First-principles data

Crystal, Case, Method, Remark, Result
In2O3 in the amorphous phase, "In atom (bonded to 5 O at 2.08 to 2.17 Å), undefected host, quenched structure no. 2", HSE06 on r2SCAN geometries, "such values missed their lab check, which had only other elements; a learned potential made the glass", quadrupole coupling C_Q of ¹¹⁵In 214 MHz
amorphous indium zinc oxide with an atomic In:Zn ratio of 1:2, "In atom (bonded to 5 O at 2.06 to 2.19 Å), undefected host, quenched structure no. 2", DFT (r2SCAN), "such values missed their lab check, which had only other elements; a learned potential made the glass", quadrupole coupling C_Q of ¹¹⁵In 135 MHz; field-gradient asymmetry η 0.33
amorphous In-Ga-Zn oxide (In:Ga:Zn = 3:1:2), "In atom (bonded to 6 O at 2.07 to 2.40 Å), defect-free, quenched sample 6", r2SCAN with semicore states, "such values missed their lab check, which had only other elements; a learned potential made the glass", quadrupole coupling C_Q of ¹¹⁵In 316 MHz
amorphous In-Ga oxide (In:Ga = 1:1), "In atom (neighbours O at 2.05, 2.14, 2.16, 2.19, 2.22 and 2.24 Å; nearest metal Ga at 2.91 Å; 3.42 Å from the defect) at an O vacancy (charge +2; the missing O was bonded to 1 In and 2 Ga; nearest metals Ga at 1.8 Å, In at 2.3 Å, Ga at 2.7 Å, Ga at 2.8 Å and In at 3.2 Å)", DFT (r2SCAN), "such values missed their lab check, which had only other elements; a learned potential made the glass; includes a lasting rearrangement of the glass", quadrupole coupling C_Q of ¹¹⁵In -214 MHz; field-gradient asymmetry η 0.59
amorphous In-Ga-Zn-O (In:Ga:Zn = 4:1:1), "In atom (bonded to 5 O at 2.04 to 2.21 Å), undefected host, quenched structure no. 4", r2SCAN with semicore states, "such values missed their lab check, which had only other elements; a learned potential made the glass", quadrupole coupling C_Q of ¹¹⁵In -248 MHz
amorphous In-Ga-Zn-O (In:Ga:Zn = 4:2:3), "In atom (bonded to 4 O; to 5 O without the defect; 2.57 Å from the defect) at an O vacancy holding two H (charge +2; as one H on metal and a hydroxyl; the missing O was bonded to 4 In; nearest metals In at 2.1 Å, In at 2.3 Å, In at 2.6 Å, In at 2.6 Å and In at 3.3 Å)", DFT (r2SCAN), "such values missed their lab check, which had only other elements; a learned potential made the glass", quadrupole coupling C_Q of ¹¹⁵In 174 MHz; field-gradient asymmetry η 0.51
amorphous In-Ga-Zn-O (In:Ga:Zn = 3:1:1), "In atom (bonded to 6 O; 3.81 Å from the defect) at interstitial H (charge +1; as a hydroxyl; nearest metals Zn at 2.4 Å, In at 2.6 Å, Ga at 2.7 Å, In at 3.1 Å and In at 3.1 Å)", HSE06 on r2SCAN geometries, "such values missed their lab check, which had only other elements; a learned potential made the glass", quadrupole coupling C_Q of ¹¹⁵In 115 MHz
amorphous In-Ga oxide (In:Ga = 3:1), "In atom (bonded to 6 O at 2.11 to 2.24 Å), defect-free, quenched sample 4", LAK on r2SCAN geometries, "such values missed their lab check, which had only other elements; a learned potential made the glass", quadrupole coupling C_Q of ¹¹⁵In 165 MHz
InGaZnO4 in the amorphous phase, "In atom (bonded to 5 O; 3.43 Å from the defect) at interstitial H (charge +1; as a hydroxyl; nearest metals Zn at 2.3 Å, Ga at 2.5 Å, Zn at 2.6 Å, Ga at 2.7 Å and Zn at 3.4 Å)", HSE06 on r2SCAN geometries, "such values missed their lab check, which had only other elements; a learned potential made the glass", quadrupole coupling C_Q of ¹¹⁵In 328 MHz
amorphous In-Ga-Zn oxide (In:Ga:Zn = 2:2:1), "In atom (bonded to 6 O; to 5 O without the defect; 3.84 Å from the defect) at interstitial H (charge +1; as a hydroxyl; nearest metals Zn at 2.4 Å, Zn at 2.6 Å, In at 2.7 Å, In at 2.7 Å and In at 2.8 Å)", LAK on r2SCAN geometries, "such values missed their lab check, which had only other elements; a learned potential made the glass", quadrupole coupling C_Q of ¹¹⁵In -268 MHz
amorphous In-Ga oxide (In:Ga = 2:1), "In atom (with a share of the trapped electrons; neighbours O at 2.15, 2.23, 2.24, 2.27 and 2.31 Å; nearest metal In at 2.79 Å; 1.99 Å from the defect) at an O vacancy (charge 0; the missing O was bonded to 3 In and 1 Ga; nearest metals In at 1.7 Å, In at 2.0 Å, Ga at 2.2 Å, In at 2.7 Å and Ga at 3.3 Å)", HSE06 on r2SCAN geometries, "such values missed their lab check, which had only other elements; a learned potential made the glass; includes a lasting rearrangement of the glass", quadrupole coupling C_Q of ¹¹⁵In -131 MHz; field-gradient asymmetry η 0.49
amorphous In-Ga-Zn oxide (In:Ga:Zn = 10:1:1), "In atom (bonded to 5 O; 3.31 Å from the defect) at an O vacancy holding one H (charge +1; as H on metal; the missing O was bonded to 3 In and 1 Zn; nearest metals In at 2.1 Å, In at 2.2 Å, Zn at 2.4 Å, In at 2.8 Å and In at 3.4 Å)", LAK on r2SCAN geometries, "such values missed their lab check, which had only other elements; a learned potential made the glass", quadrupole coupling C_Q of ¹¹⁵In 300 MHz
amorphous In-Zn oxide (In:Zn = 1:3), "In atom (bonded to 6 O; 3.36 Å from the defect) at interstitial H (charge +1; as a hydroxyl; nearest metals Zn at 2.5 Å, Zn at 2.5 Å, Zn at 2.6 Å, Zn at 2.6 Å and Zn at 2.6 Å)", HSE06 on r2SCAN geometries, "such values missed their lab check, which had only other elements; a learned potential made the glass; includes a lasting rearrangement of the glass", quadrupole coupling C_Q of ¹¹⁵In -189 MHz
amorphous indium zinc oxide with an atomic In:Zn ratio of 1:1, "In atom (bonded to 5 O; 2.13 Å from the defect) at an O vacancy (charge +2; the missing O was bonded to 3 In and 1 Zn; nearest metals In at 2.1 Å, Zn at 2.5 Å, In at 2.6 Å, In at 2.6 Å and In at 3.5 Å)", HSE06 on r2SCAN geometries, "such values missed their lab check, which had only other elements; a learned potential made the glass; includes a lasting rearrangement of the glass", quadrupole coupling C_Q of ¹¹⁵In 161 MHz
amorphous In-Ga-Zn-O (In:Ga:Zn = 1:3:2), "In atom (bonded to 5 O and 1 H; to 5 O without the defect; 1.91 Å from the defect) at interstitial H (charge -1; as H on metal; nearest metals Zn at 1.8 Å, In at 1.9 Å, Ga at 2.7 Å, In at 3.2 Å and Ga at 3.2 Å)", LAK on r2SCAN geometries, "such values missed their lab check, which had only other elements; a learned potential made the glass; usually not the lowest form at this charge", quadrupole coupling C_Q of ¹¹⁵In 296 MHz
amorphous In-Ga-Zn-O (In:Ga:Zn = 2:1:1), "In atom (bonded to 5 O; 3.97 Å from the defect) at an O vacancy holding one H (charge -1; as H on metal; the missing O was bonded to 1 In, 1 Ga and 2 Zn; nearest metals In at 1.8 Å, Zn at 2.0 Å, Zn at 2.3 Å, Ga at 2.7 Å and Ga at 3.5 Å)", HSE06 on r2SCAN geometries, "such values missed their lab check, which had only other elements; a learned potential made the glass; it may ionize in a larger cell; metals trap two of the electrons, and in HSE06 such forms are almost never as stable as charge +1", quadrupole coupling C_Q of ¹¹⁵In -301 MHz